Simulation summary

α-cristobalite SiO2(101) with 4.9 F per nm², etch step (*O)SiF3 + HF(g) + HF(g) → *OH + HF(g) + SiF4(g) (HF breaking the last Si-O back bond, with a second HF as the proton's relay; once the site has reacted with 2 HF), 1.63 nm² cell by r²SCAN+rVV10 (remark: this method missed its lab check on barriers) -> ΔE_TS vs. isolated reactants 0.19 eV, backward activation energy E_a,b (adsorbed products as reference) 1.03 eV
bare W(110) slab, reaction Ta(NtBu)(NMe2)3 → C10H26N4Ta* + H* (by C-H scission; Ta(NtBu)(NMe2)3 = (tert-butylimido)tris(dimethylamido)tantalum) at a full inhibitor layer of (dimethylamino)trimethylsilane (bound by SiMe3(NMe2) → SiC5H14N* + ½ H2; 2.0 per nm²), 1.48 nm² supercell by rev-vdW-DF2//r²SCAN+rVV10 (remark: not checked against measurements; the inhibitors move aside, over an unknown barrier) -> saddle-point energy relative to the isolated reactants 0.94 eV, E_a from the adsorbed state 1.58 eV, transition-state destabilization by the inhibitor (positive if raised), inhibited minus uninhibited surface at their respective best sites 4.32 eV, reaction energy from the separated reactants to the adsorbed products -0.15 eV
amorphous Si3N4 surface with 4.3 NH2 nm⁻² and 4.3 NH nm⁻², reaction Mo(CO)6 → Mo(CO)5* + CO at a full inhibitor layer of CF3COOH (bound by CF3COOH + NH2* → C2O2F3* + NH3; 3.4 per nm²), less one molecule per cell,, 1.16 nm² supercell by HSE06-D3(BJ)//r²SCAN+rVV10 (remark: not checked against measurements; its edge-sharing tetrahedra may be unusually reactive; one patch of a glass that a learned potential made; the slab has a lower form) -> saddle-point energy relative to the isolated reactants 0.81 eV, E_a from the adsorbed state 1.48 eV, transition-state destabilization by the inhibitor (positive if raised), inhibited minus uninhibited surface at their respective best sites 0.32 eV, reaction energy from the separated reactants to the adsorbed products 0.10 eV, energy of the separated products relative to the separated reactants 0.22 eV
amorphous Al2O3 with 7.2 OH/nm², reaction PhPO3H2 → C6H6O3P* + H* (by O-H scission; PhPO3H2 = phenylphosphonic acid), 1.11 nm² supercell by rev-vdW-DF2//r²SCAN+rVV10 (remark: r2SCAN+rVV10 missed its lab check on barriers; a lower path may exist; one patch of a glass that a learned potential made; other bonds change too; the slab has a lower form) -> saddle-point energy relative to the isolated reactants -1.47 eV
bare Ru(0001) slab, reaction HfCl4 → HfCl3* + Cl* at a full inhibitor layer of hexafluoroacetylacetone (enol) (bound by Hhfac → C5HO2F6* + ½ H2; 2.5 per nm²), less one molecule per cell,, 1.57 nm² supercell by rev-vdW-DF2//r²SCAN+rVV10 (remark: not checked against measurements) -> saddle-point energy relative to the isolated reactants -2.05 eV, E_a from the adsorbed state 0.38 eV, transition-state destabilization by the inhibitor (positive if raised), inhibited minus uninhibited surface at their respective best sites 0.28 eV, reaction energy from the separated reactants to the adsorbed products -2.37 eV